We ran RPBE//r²SCAN+rVV10 on the etch step *OH + *OH → *O + H2O(g) (H2O forming from OH and a neighbouring OH; once the site has reacted with 2 HCl) on clean IrO2(110) (1.20 nm^2 surface supercell) (remark: not checked against measurements; a structure isn't fully relaxed; its electronic state is in doubt; the initial surface may have a lower form) and found that its reaction energy with the separated products as the final state is 2.58 eV.

We ran r²SCAN+rVV10 on the reaction Y-O + NH3 → Y-NH2 + H-O of one molecule with one Y-O bond in a-Y2O3 (minimum from a search over such bonds) (remark: this method missed its lab check on reaction energies; a learned potential made the glass; the search is unsure in glasses with a metal; includes a lasting rearrangement of the glass) and found that its reaction energy ΔE referenced to the isolated molecule and the bare glass, negative if favorable is -0.62 eV.

When the reaction CHC* → CH* + C* on Sc/Si-terminated ScSi(010) (axes c < a < b) is calculated with optB88-vdW//rev-vdW-DF2 (remark: not checked against measurements), the ΔE_r (each adsorbed species calculated separately) is 0.62 eV.

We ran RPBE//rev-vdW-DF2 on AlClI3* → AlI3* + Cl* on D0₂₃-ZrAl3(110), Al-terminated (remark: this method puts whole depositions too far uphill) and found that its ΔE_r (each adsorbed species calculated separately) is -0.93 eV.

When the etch step (*C)3Si• + Br2(g) → (*C)3SiBr + Br(g) (the dangling bond taking Br from Br2) on 4H-SiC(0001), with one H on each top Si atom (0.98 nm² cell) is calculated with rev-vdW-DF2//r²SCAN+rVV10 (remark: not checked against measurements; on the hexagonally stacked one of this polytype's two terraces; without the halogen atom's spin-orbit coupling), the net energy change from isolated reactants to isolated products is -1.75 eV and the ΔE_rxn from isolated reactants to adsorbed products (before desorption) is -2.20 eV.

When *CH2CHCC → *CHCHCC + *H over Rh(100) is calculated with optB88-vdW//rev-vdW-DF2 (remark: not checked against measurements), the ΔE_r (each adsorbed species calculated separately) is -0.02 eV.

When the reaction Mo(N(CH3)2)4* + H* → Mo(N(CH3)2)3* + HN(CH3)2* on Si-terminated hexagonal MoSi2(10-11) is calculated with rev-vdW-DF2 (remark: this method puts whole depositions too far uphill), the ΔE_r (each adsorbed species calculated separately) is -1.23 eV.

We ran RPBE//rev-vdW-DF2 on the reaction SiH4* + Cl* → SiH3* + HCl* on Si-terminated MnP-type RhSi(011) (axes b < a < c) precovered with 8.8 Cl per nm² (cell cross-section 1.58 nm^2) (remark: not checked against measurements) and found that its ΔE_r (each adsorbed species calculated separately) is 0.16 eV.

When the reaction cyclo[C(CH)CCHCHCH]* → cyclo[CCCHCHCH]* + CH* on Si-terminated ZrSi2(021) (axes c < a < b) is calculated with rev-vdW-DF2 (remark: not checked against measurements), the ΔE_r (each adsorbed species calculated separately) is 0.10 eV.

We ran r²SCAN on r²SCAN+rVV10 geometries on the reaction In-O + H2 → In-H + H-O of one molecule with one In-O bond in a-In2O3 (at one representative 2.11 Å In–O bond, attacked In coordinated by 5 O, leaving O by 4 In at 99°, 117° and 126° to that bond) (remark: the same calculation in r2SCAN+rVV10 missed its lab check on reaction energies; a learned potential made the glass; other bonds change too; the search is unsure in glasses with a metal; reducing the cations instead may be far more favourable) and found that its reaction energy ΔE referenced to the isolated molecule and the bare glass, negative if favorable is 1.56 eV.

When the surface reaction Si3H8* → SiH3SiH2SiH2* + H* over PtSi(011), Si-terminated, axes b < a < c, with a preadsorbed Si density of 15.8 per nm² (cell cross-section 1.58 nm^2) is calculated with optB88-vdW//rev-vdW-DF2 (remark: not checked against measurements; the surface itself rearranges; the layer rearranges into a lower form than its reference; an adsorbed state may be short-lived; the search may have missed a lower arrangement of the layer), the ΔE_r (each adsorbed species calculated separately) is -1.59 eV.

We ran rev-vdW-DF2 on the cleavage of CH3CHCH2NCH3* into CH3CHCHNCH3* and H* on the Al/Cu-terminated (101) surface of θ-phase CuAl2 (remark: not checked against measurements; the surface itself rearranges) and found that its ΔE_r (each adsorbed species calculated separately) is 0.16 eV.

When the reaction Si-C + CH3OH → Si-OCH3 + H-C of one molecule with one Si-C bond in Si40O40N18C10H14 model of amorphous SiOCN with 11 at.% hydrogen (attack on one representative Si center with 2 O, 1 N and 1 C neighbors, breaking its 1.88 Å bond to C with 2 H and 2 Si neighbors at 106°, 106° and 129° to that bond) is calculated with r²SCAN on r²SCAN+rVV10 geometries (remark: the same calculation in r2SCAN+rVV10 missed its lab check on reaction energies; the glass is a bond-switching model), the reaction energy ΔE referenced to the isolated molecule and the bare glass, negative if favorable is 0.70 eV.

We ran optB88-vdW//rev-vdW-DF2 on the reaction Co(tmeda)Cl2* + O* → Co(CH3N(CH3)CH2CHN(CH3)CH3)Cl2* + OH* on Co(0001) (tmeda: tetramethylethylenediamine) (remark: this method puts whole depositions too far uphill; a bond is so stretched that an adsorbate may be little more than its pieces) and found that its ΔE_r (each adsorbed species calculated separately) is 1.21 eV.

When reaction of adsorbed Pt(acac) with adsorbed O to give adsorbed Pt and adsorbed CH3C(O)2CHC(CH3)O on Pt(111) (acac: acetylacetonate) is calculated with rev-vdW-DF2 (remark: this method puts whole depositions too far uphill), the ΔE_r (each adsorbed species calculated separately) is 0.81 eV.

We ran ωB97M-V//r²SCAN+rVV10 on the reaction BCl3 → BCl2* + Cl* (dissociative adsorption) on bare α-Al2O3(0001) (1.37 nm² cell) (remark: not checked against measurements; the product has a lower form) and found that its E(product) − E(separated reactants) is -2.19 eV.

We ran optB88-vdW//rev-vdW-DF2 on the reaction SiH3Cl* → SiH3* + Cl* on Si-terminated IrSi(011) (axes b < a < c) precovered with 8.9 Cl per nm² (cell cross-section 1.57 nm^2) (remark: not checked against measurements) and found that its ΔE_r (each adsorbed species calculated separately) is -0.25 eV.

We ran rev-vdW-DF2 on the reaction Al(iPr-amd)I* → Al(iPr-amd)* + I* on Al/Cu-terminated η2-CuAl(001) (axes b < c < a) (iPr-amd: N,N'-diisopropylacetamidinate) (remark: this method puts whole depositions too far uphill) and found that its ΔE_r (each adsorbed species calculated separately) is 0.51 eV.

We ran r²SCAN+rVV10//rev-vdW-DF2 on SiH3N(CH3)2(ads) → SiH2N(CH3)2(ads) + H(ads) on TiSi2(111) (C54 phase, Si termination, Si precoverage 8.8 nm⁻²) (cell cross-section 1.36 nm^2) (remark: not checked against measurements) and found that its ΔE_r (each adsorbed species calculated separately) is -0.31 eV.

When the elementary step Si2H6* → SiH3SiH2* + H* on the Ru(10-15) surface precovered by 2.4 Me-amd nm⁻² (1.69 nm² cell, Me-amd: N,N'-dimethylacetamidinate) is calculated with RPBE//rev-vdW-DF2 (remark: not checked against measurements; an adsorbate has partly split; an adsorbed state may be short-lived; it may split as it lands), the ΔE_r (each adsorbed species calculated separately) is -0.33 eV.

We ran optB88-vdW//rev-vdW-DF2 on CH3C(O)2CHC(C)O(a) → CH3C(O)O(a) + CHC(C)O(a) on the iridium (100) surface (remark: not checked against measurements) and found that its ΔE_r (each adsorbed species calculated separately) is -0.78 eV.

We ran RPBE//rev-vdW-DF2 on the reaction MoO2(acac)2* + O* → MoO2(acac)* + CH3C(O)2CHC(CH3)O* on Mo(321) (acac: acetylacetonate) (remark: this method puts whole depositions too far uphill) and found that its ΔE_r (each adsorbed species calculated separately) is -0.43 eV.

When the reaction Ti(NH3)Cp2* → Ti(NH2)Cp2* + H* on N/Ti-terminated TiN(100) is calculated with RPBE//rev-vdW-DF2 (remark: this method puts whole depositions too far uphill), the ΔE_r (each adsorbed species calculated separately) is -0.61 eV.

When the HfSi(210) surface reaction SiF2CH3* → SiFCH3* + F* (Si-terminated slab, cell edges b < c < a) is calculated with rev-vdW-DF2 (remark: not checked against measurements), the ΔE_r (each adsorbed species calculated separately) is -0.17 eV.